[PBEsol] aluminum gallium nitride AlGa2N3 [P-3m1], (10-10)-oriented surface, slab thickness = 5.2 Å (remark: doubtful: it includes the strain energy of another functional's geometry): surface energy = 3.27 J/m2
[PBE+D3(BJ)] wurtzite CdS [P63mc], (10-10)-oriented surface, slab thickness = 14.6 Å: ionization energy = 5.96 eV; vs observed: CdS (P63mc): ionisation energy = 7.21 eV
[PBE+D3(BJ)] Ga3InS2Se2 [P3m1], I replacing S (IS) (next to 3 In), 1 of 8 replaced: substitution energy = 1.40 eV
[HSE06@PBE] indium gallium sulfide InGaS2 [R3m], 2D sheet, 3L (remark: doubtful): ionization energy = 6.70 eV
[LDA] zirconium aluminum carbide ZrAlC2 [P4/mmm], (110)-oriented surface, slab thickness = 11.4 Å: surface energy = 1.38 J/m2
[PBEsol] TaSiC2 [R3m], neutral Si vacancy, 28-atom cell: density of states within about 0.4 eV of the Fermi level = 0.279 states/eV per atom
[r2SCAN+SOC] GaAlN2 [P4/mmm], (110) surface, 4.1 Å film: surface energy = 1.26 J/m2
[PBEsol] ZnSnN2 [P-6m2], (11-20) surface, 3.6 Å film: surface energy = 1.07 J/m2
[PBE+D3(BJ)] 4H-S2Sn [P63mc], 2D sheet, 2L: electron affinity = 5.27 eV; vs observed: S2Sn (P-3m1): electron affinity = 4.24 eV
[PBE] platinum nickel silicide PtNiSi [I-4m2], (100)-oriented surface, slab thickness = 5.8 Å: work function = 4.85 eV
[PBE] nickel cobalt sulfide NiCo2S4 [I41/amd], Ge replacing Co (GeCo), 1 of 8 replaced (remark: doubtful: it includes the strain energy of another functional's geometry): substitution energy = 0.82 eV
[WC] GeSi [Ama2], (100)-oriented surface, H-terminated 9.8 Å slab: computed smallest direct gap = 0.989 eV
[PBE] SrCa [P4/mmm]: density of states within about 0.4 eV of the Fermi level = 1.252 states/eV per atom, Drude plasma energy (in the basal plane) = 2.951 eV, Drude plasma energy (along c) = 2.853 eV, resistivity times mean free path, ρλ (mean over directions) = 16.69 10⁻¹⁶ Ω m², resistivity times mean free path, ρλ (in the basal plane) = 16.49 10⁻¹⁶ Ω m², resistivity times mean free path, ρλ (along c) = 17.10 10⁻¹⁶ Ω m²
[optB88-vdW] hcp Rh [P63/mmc]: density of states within about 0.2 eV of the Fermi level = 1.645 states/eV per atom
[PBE] Pt [R-3m], neutral Pt self-interstitial (Pt_i), +2.4% biaxial (111) strain, 27-atom supercell, elemental reference states (remark: doubtful: it includes the strain energy of another functional's geometry): formation energy = 8.60 eV
[LAK] YScIn2N4 [R-3m], neutral Y-on-Sc antisite, 32-atom cell, from the pure elements (remark: doubtful: it includes the strain energy of another functional's geometry): formation energy = 0.37 eV
[r2SCAN] Zr3CN2 [P-1], neutral N vacancy (site 3 of 3), 24-atom cell, from the pure elements (remark: doubtful: it includes the strain energy of another functional's geometry): formation energy = 3.74 eV
[PBE] yttrium scandium nitride YSc4N5 [C2/m], (100)-oriented surface, slab thickness = 14.1 Å: mean distance to the nearest neighbour = 2.156 Å, distance between the film's outermost nuclei = 12.61 Å, shortest distance between two atoms = 2.017 Å
[LDA] YB6 [Pm-3m]: density of states within about 0.2 eV of the Fermi level = 0.118 states/eV per atom
[PBEsol] Ge4Si2Ta3 [C222], (001)-oriented surface, slab thickness = 20.0 Å: work function = 4.41 eV
[BLYP] ferroelectric NNaO2, (010)-oriented surface, slab thickness = 8.1 Å: ionization energy = 5.85 eV
[PBE] indium aluminum oxide InAlO3 [C2/m], (100)-oriented surface, slab thickness = 18.9 Å: ionization energy = 6.63 eV
[PBE+D3(BJ)] rhombohedral Bi2Se3 [R-3m], sheet, 1 layer: ionization energy = 5.94 eV
[PET-MAD-S 1.6+D3(BJ) (machine-learned potential)] calcium magnesium fluoride Ca3MgF8 [Immm]: volume = 14.4 Å³/atom